Calculated properties

compound & symmetry & method & net moment [μB/atom] \\
\hline
CaMnF6 & Fm-3m, no. 225 & DFT-PBEsol & 0.38 \\
PbCrS2 & P4/nmm, no. 129 & DFT (LDA) & 0.80 \\